film of HfC on GaSb(110) by r²SCAN with HSE06 band edges (remark: this method failed a lab check: a barrier's change between two contacts on one III–V crystal; this method failed a lab check: a barrier's change between two nitrides or other such compounds on Si or Ge) → electron Schottky barrier 0.663 eV, hole Schottky barrier -0.125 eV
I4/mmm Pa(101) on Fm-3m NdSe(100) by r²SCAN+rVV10 → interface separation energy 1.72 J/m^2, smallest cross-interface atomic separation 2.95 angstrom, Φ(film) − Φ(substrate) 1.05 eV
Fd-3m Si(110) covered by Ia-3 Ho2O3(110) by r²SCAN+rVV10 → interface separation energy 2.07 J/m^2, smallest cross-interface atomic separation 1.71 angstrom, interfacial dipole energy -3.34 eV
Al2Au2Nd in #129 by DFT-r2SCAN (remark: 4f levels left out) → theoretical band-gap energy 0.00 eV
P-3m1 HfS2(0001) on P-3m1 CaMg2As2(0001) by r²SCAN+rVV10 with HSE06 band edges → valence band offset E_v(film) − E_v(substrate) -1.95 eV, conduction band offset E_c(film) − E_c(substrate) -1.94 eV
AlSb–GaAs0.0625Sb0.9375 heterointerface, strained to GaAs0.0625Sb0.9375 (001) by HSE06+SOC → conduction band offset E_c(second layer) − E_c(first layer) -0.448 eV, valence band offset E_v(first layer) − E_v(second layer) -0.401 eV, theoretical band gap of the first layer 1.41 eV, theoretical band gap of the second layer 0.561 eV
P63/mmc PtSn(10-11) on Ibam Ba2ZnAs2(010) by r²SCAN+rVV10 (remark: this method failed a lab check: work of separation) → interface separation energy 1.43 J/m^2
P-31m SrSb2O6(10-12) on a Fm-3m SrO(100) substrate by r²SCAN+rVV10 with HSE06 band edges → valence band offset E_v(film) − E_v(substrate) -1.81 eV, conduction band offset E_c(film) − E_c(substrate) -1.73 eV
Al0.0625Ga0.9375As/MgS on MgS(110) by HSE06+SOC (remark: this method failed a lab check: barrier for electrons) → conduction band offset E_c(second layer) − E_c(first layer) 0.447 eV
I4/mmm BaO2(110) covered by R32 Ni3S2(10-11) by r²SCAN+rVV10 with HSE06 band edges (remark: this method failed a lab check: a barrier's change between two metals on one substrate) → electron Schottky barrier 2.14 eV, hole Schottky barrier 1.72 eV
R3m MoS2(0001) covered by P-3m1 Sb2Te(0001) by r²SCAN+rVV10 → smallest cross-interface atomic separation 3.43 angstrom, interfacial dipole energy -0.572 eV
I4/mmm RbAgO(101) on a F-43m BeSe(110) substrate, fit 2 by r²SCAN+rVV10 with HSE06 band edges → valence band offset E_v(film) − E_v(substrate) 0.937 eV, conduction band offset E_c(film) − E_c(substrate) 0.482 eV
Fd-3m ZnGa2O4(111) on R-3m Tl2O(0001) by r²SCAN+rVV10 with HSE06 band edges → valence band offset E_v(film) − E_v(substrate) -1.59 eV, conduction band offset E_c(film) − E_c(substrate) 1.87 eV
Au3Ir on amorphous Al2O3 by r²SCAN with HSE06 band edges (remark: a learned potential made the glass; doubtful) → hole Schottky barrier 3.29 eV
P-3m1 Nd2O2Se(0001) on an I-42d CuGaSe2(101) substrate by r²SCAN+rVV10 with HSE06 band edges (remark: 4f levels left out) → valence band offset E_v(film) − E_v(substrate) -0.426 eV, conduction band offset E_c(film) − E_c(substrate) 1.19 eV
R-3m Sb(0001) on Pnma Sb2S3(100) by r²SCAN+rVV10 (remark: this method failed a lab check: work of separation) → interface separation energy 0.254 J/m^2